DFT results

WSO6 [P4mm]
functional: PBE
remark: doubtful
me*: 0.57 m0

Ca3SO6 [Cmcm], at 2 GPa
functional: rSCAN
me*: 0.61 m0

TiSnO4 (titanium tin oxide) [Pnc2], -0.8% uniaxial strain along [010]
functional: PBE
me*: 1.10 m0

K2TlScBr6 (potassium thallium scandium bromide) [Fm-3m], at 8 GPa
functional: PBEsol
me*: 0.77 m0

CsSrBr3 (cesium strontium bromide) [P1], at 1 GPa
functional: PBE
me*: 0.36 m0

ordered Hf0.25Zr0.75O2 [Cmmm]
functional: optB88-vdW
me*: 0.85 m0

YScHf2O7 (yttrium scandium hafnium oxide) [C2]
functional: RPBE
me*: 0.55 m0

In3AlO6 [Cm]
functional: PBE
me*: 0.17 m0

In2GaAlS6 (indium gallium aluminum sulfide) [P-6m2], at 1.5 GPa
functional: PBEsol
me*: 0.11 m0

Al3As2P [Cmc21]
functional: PW91
remark: doubtful
me*: 0.31 m0

PbCdSeTe [P3m1]
functional: r2SCAN+rVV10
me*: 0.35 m0

CaAl2ZrO6 [R32]
functional: PBEsol
remark: doubtful
me*: 1.39 m0

LiZnPS4 [I-4]
functional: mBJ
me*: 1.35 m0

PbSnSSe [Amm2], -2% uniaxial strain along [100]
functional: r2SCAN+rVV10
me*: 0.21 m0

Al3PAsSb [P3m1]
functional: LDA
me*: 0.33 m0

Ge3SSeTe [P3m1]
functional: GLLB-SC
me*: 0.29 m0

ordered Hf0.4Zr0.6O2 [R-3m], -1% uniaxial strain along [0001]
functional: LAK
me*: 1.06 m0

ordered Sn0.75Si0.25O2 [Pmmm]
functional: AM05
me*: 0.19 m0

In2GaAl2P5 (indium gallium aluminum phosphide) [Cm], +0.75% biaxial strain in the (100) plane
functional: PBEsol
remark: doubtful
me*: 0.40 m0

Sc2Al3B3N8 [Pm], at 4 GPa
functional: PBEsol
me*: 1.20 m0

low quartz (SiO2), +2.4% biaxial strain in the (0001) plane
functional: PBEsol+D3(BJ)
me*: 1.81 m0
experiment: SiO2 (amorphous): electron mass 0.5 m_e (film, tunnelling effective mass, thermally grown thin oxide, Fowler-Nordheim tunnelling)

WMoO6 [Cmm2]
functional: PBE
remark: doubtful
me*: 0.44 m0

ZrCl4 (zirconium chloride) [P2/c]
functional: PBE+D3(BJ)
remark: doubtful
me*: 3.06 m0

Ge2NF [Pmn21]
functional: GLLB-SC
me*: 0.27 m0

Na12Au2CuAgO8 [Amm2]
functional: PBE
me*: 1.03 m0

SrMgHfPbO6 [Pmm2]
functional: PBEsol
me*: 0.45 m0

YScSi2O7 [C2], +1.5% biaxial strain in the (001) plane
functional: r2SCAN
me*: 2.10 m0

zinc-blende GaP [F-43m]
functional: SCAN
me*: 0.32 m0
experiment: electron mass 0.25 m_e (n-type, cyclotron mass, B along [100], pulsed-field cyclotron resonance)

In5Ga3Se5S3 [Pm]
functional: r2SCAN+rVV10
me*: 0.16 m0

ordered AlAs0.5Sb0.5 [F-43m], -1.5% biaxial strain in the (001) plane
functional: PBE
me*: 0.11 m0

GaAlAsSb [P3m1]
functional: PBE+D4
remark: doubtful: the gap is so narrow that the bands may be inverted
me*: 0.12 m0

ordered Ba0.5Sr0.5F2 [P4/mmm]
functional: mBJ
me*: 1.61 m0